Calculated properties

| formula | symmetry | case | method | result |
|---|---|---|---|---|
| cadmium manganese telluride (CdMnTe2) | R3m | under 1.5 GPa pressure | PBEsol0 | net moment 1.25 μB per atom |
| intermetallic WCoPtNi | Pmmm | - | DFT (PBEsol) | density 16.29 g/cm³; mean distance to the nearest neighbour 2.562 Å; lattice constant a 3.526 Å; lattice constant b 3.717 Å; lattice constant c 3.862 Å; mean distance from the W site to its 12 nearest neighbours 2.619 Å |
| Ge3Si2C | Cm | sheared by +3% between the [001] and [010] axes | GFN1-xTB (tight binding) | shear stress 0.711 GPa |
| TiNb | Cmmm | - | DFT (PBEsol) | bulk modulus 148 GPa |